First-principles data

silicon dangling bond back-bonded to three oxygen atoms near the interface of SiO₂ with Si₀.₅Ge₀.₅(001) coherently strained to Si, 3.6 Å into the amorphous SiO2 from interface 2, total charge 0, reaction: Si-H + HF → Si-F + H2
functional: HISS + transition-state theory with a kT/h prefactor
remark: one path at one site in one model; not checked against measurements
log10(k_rev/s⁻¹) with zero-point energy correction at 125 °C: -24.1
log10(k_rev/s⁻¹) with zero-point energy correction at 400 °C: -8.7

In dangling bond with two P and one O back bonds near the interface between Al₂O₃ and In-terminated InP(001), 0.4 Å into the InP from interface 2, the lower cation-terminated (001) face of InP against Al2O3, total charge +1, reaction: In-H + H on an anion → bare In + H2
functional: HISS + transition-state theory with a kT/h prefactor
remark: one path at one site in one model; the atom ends bonded to another, not bare; not checked against measurements
log10(k_rev/s⁻¹) with zero-point energy correction at 125 °C: 7.9
log10(k_rev/s⁻¹) with zero-point energy correction at 400 °C: 10.2

Ga dangling bond back-bonded to three N atoms near the Al₂O₃/Al₀.₂₅Ga₀.₇₅N(0001) interface, 0.9 Å into the Al0.25Ga0.75N from interface 1, the Ga face, (0001), of Al0.25Ga0.75N against Al2O3, total charge 0, reaction: Ga-H + NH3 → Ga-NH2 + H2
functional: HSE06 + transition-state theory with a kT/h prefactor
remark: one path at one site in one model; an end point may not be fully relaxed; not checked against measurements
log10(k_rev/s⁻¹) with zero-point energy correction at 125 °C: 5.6
log10(k_rev/s⁻¹) with zero-point energy correction at 400 °C: 8.8

a regular Si-Ge bond near the interface of SiO2 on Ge(001), 0.2 Å into the amorphous SiO2 from interface 2, total charge 0, reaction: Si-Ge + HF → Si-F + H-Ge
functional: RPBE + transition-state theory with a kT/h prefactor
remark: one path at one site in one model; an end point may not be fully relaxed; not checked against measurements
log10(k_rev/s⁻¹) with zero-point energy correction at 125 °C: -4.8
log10(k_rev/s⁻¹) with zero-point energy correction at 400 °C: 2.7

regular O atom near the interface of amorphous SiO2 on rutile SnO2(101), 3.7 Å into the amorphous SiO2 from interface 1, total charge +1, reaction: O-H → H on another O, sought towards the channel's middle
functional: r²SCAN + transition-state theory with a kT/h prefactor
remark: one path at one site in one model; a higher saddle may be missing; not checked against measurements
log10(k_rev/s⁻¹) with zero-point energy correction at 125 °C: -1.9
log10(k_rev/s⁻¹) with zero-point energy correction at 400 °C: 4.4

a Ge dangling bond (backed by two Si and one Ge) near the interface of SiO2 on relaxed Si0.75Ge0.25(001), 1.4 Å into the Si0.75Ge0.25 from interface 1, total charge +1, reaction: Ge-H + H on an anion → bare Ge + H2
functional: r²SCAN + transition-state theory with a kT/h prefactor
remark: one path at one site in one model; the same calculation in HSE06 missed its lab check
log10(k_rev/s⁻¹) with zero-point energy correction at 125 °C: 8.9
log10(k_rev/s⁻¹) with zero-point energy correction at 400 °C: 10.8

vacant O site near the interface of orthorhombic-phase Hf₀.₅Zr₀.₅O₂(100) on amorphous Al₂O₃, 2.3 Å into the amorphous Al2O3 from interface 1, total charge +1, reaction: H in the O vacancy → the vacancy + H on a nearby anion
functional: r²SCAN + transition-state theory with a kT/h prefactor
remark: one path at one site in one model; the products have a lower arrangement; not checked against measurements
log10(k_rev/s⁻¹) with zero-point energy correction at 125 °C: 4.8
log10(k_rev/s⁻¹) with zero-point energy correction at 400 °C: 8.3

dangling orbital on arsenic back-bonded to one In and two Ga atoms close to where Al₂O₃ meets the In₀.₅Ga₀.₅As(110) surface, 1.0 Å into the In0.5Ga0.5As from interface 1, the upper (110) face of In0.5Ga0.5As against Al2O3, total charge 0, reaction: As• + NH3 → As-NH2 + H
functional: HSE06 + transition-state theory with a kT/h prefactor
remark: one path at one site in one model; the released atom ends up bonded, not free; an end point may not be fully relaxed; more than one step, with one saddle converged; not checked against measurements
log10(k_rev/s⁻¹) with zero-point energy correction at 125 °C: 3.5
log10(k_rev/s⁻¹) with zero-point energy correction at 400 °C: 7.5

a Ge dangling bond (backed by two Ge and one Si) near the interface of SiO2 on relaxed Si0.25Ge0.75(001), 0.5 Å into the Si0.25Ge0.75 from interface 2, total charge 0, reaction: Ge• + H2O → Ge-OH + H
functional: HSE06 + transition-state theory with a kT/h prefactor
remark: one path at one site in one model; the bonds that change differ from those named; the released atom ends up bonded, not free; may include a change elsewhere in the stack; not checked against measurements
log10(k_rev/s⁻¹) with zero-point energy correction at 125 °C: 3.5

an N vacancy near the interface of SiO2 on the polar faces of Al0.25Ga0.75N, 5.9 Å into the Al0.25Ga0.75N from interface 2, the N face, (000-1), of Al0.25Ga0.75N against SiO2, total charge +2, reaction: H in the N vacancy → the vacancy + H on a nearby anion
functional: HISS + transition-state theory with a kT/h prefactor
remark: one path at one site in one model; the products have a lower arrangement; not checked against measurements
log10(k_rev/s⁻¹) with zero-point energy correction at 125 °C: 3.2
log10(k_rev/s⁻¹) with zero-point energy correction at 400 °C: 7.4

•Si≡Si3 defect near the Si₂N₂O/Si(001) interface, 1.0 Å into the Si from interface 2, total charge 0, reaction: Si• + H2O → Si-OH + H
functional: HISS + transition-state theory with a kT/h prefactor
remark: one path at one site in one model; the bonds that change differ from those named; the released atom ends up bonded, not free; not checked against measurements
log10(k_rev/s⁻¹) with zero-point energy correction at 125 °C: -5.8
log10(k_rev/s⁻¹) with zero-point energy correction at 400 °C: 2.1